tungsten carbide (P-6m2, no. 187), WC-type structure, in shear on (0001) along [1-100], other stresses relaxed
functional: DFT-r2SCAN
true shear stress at a shear strain of 15.6%: 36.5 GPa
true shear stress at a shear strain of 17.5%: 35.5 GPa
true shear stress at a shear strain of 21%: 32.1 GPa

Si(100)-(2×1), with one H on each dimer atom, then modified (added HCl: 1.7 per nm²), recoil ejection of SiH2 from the surface, kick along the outward normal to the group SiH2 as a whole, which has 2 Si-Si bonds to the surface and whose Si lies 1.82 Å below the highest atom, 1.18 nm² cell at 0 K, one trajectory after a recoil of 6.457 eV
functional: r2SCAN molecular dynamics
PE gain (t = 206.84 fs): 5.47 eV
PE gain (t = 284.62 fs): 5.38 eV

perovskite SrTiO3 with 1 Mg for Ti and 2 Ta for Ti in 4 formula units, lowest arrangement found, stress-free, space group P1, pseudocubic axes a ≤ b ≤ c, single domain at 0 K and fixed strain
functional: DFT-PBEsol
remark: the same calculation in r2SCAN+rVV10 missed its lab check; a very soft mode makes the permittivity uncertain along one axis; functionals disagree over twofold along one direction; omits the quantum motion that keeps real SrTiO3 non-polar
minimum eigenvalue of the total (electronic + ionic) dielectric tensor: 222
principal static dielectric constant ε2 (ε1 ≤ ε2 ≤ ε3): 308
largest principal static dielectric constant: 1920

Si40C44H60 model of a-SiC:H at 42 at% H, reaction Si-CH3 + HCl → Si-Cl + CH4 of one molecule with one Si-CH3 bond, at one 1.89 Å bond picked as typical, with the attacked Si bonded to 4 C, and the leaving C to 3 H and 1 Si at angles of 111°, 111° and 112° to the bond
functional: r2SCAN+rVV10
remark: this method missed its lab check on reaction energies; the glass is a bond-switching model
Gibbs energy of reaction ΔrG (25 °C, by-product as a free gas, all partial pressures 1 bar): -1.18 eV
Gibbs energy of reaction ΔrG (400 °C, by-product as a free gas, all partial pressures 1 bar): -1.13 eV
Gibbs energy of reaction ΔrG (900 °C, by-product as a free gas, all partial pressures 1 bar): -1.04 eV

InGaZnO4 (P2/m), Sb on Ga's site, Ga and Zn ordered in rows, charge +1, spin 1/2, about Cs symmetry, nucleus: O with 1 Sb at 2.02 Å and 3 In at 2.25 to 2.27 Å, 2.02 Å from the atom with the most spin
functional: DFT-HSE06
remark: this charge is never the stable one
site-projected net spin of p character (PAW sphere): 0.072 electrons

wurtzite Al0.75Sc0.25N with oxygen substituted on 6.25% of anion sites and a compensating cation-vacancy concentration of 2.08% of cation sites, (0001) film at -2% biaxial strain, one quasi-random Al35Sc12N45O3 cell
functional: DFT (LDA)
remark: not checked against measurements
ε11^S (static, ⊥ c): 9.01
static dielectric constant along c at fixed strain: 11.28

(Zn, Si)-codoped w-AlN with Zn on 4.17% and Si on 4.17% of cation sites, stress-free, one quasi-random Al44Zn2Si2N48 cell
functional: DFT-PBEsol
remark: the same calculation in r2SCAN+rVV10 missed its lab check
electromechanical coupling coefficient k_t²: 6.9 %

gas-phase dissociative ionization e⁻ + InMe2(OMe) → InMe(OMe)⁺ + CH3 + 2 e⁻
functional: CCSD(T)//ωB97X-D3(BJ)
remark: not checked against measurements
thermodynamic threshold energy at 0 K: 9.24 eV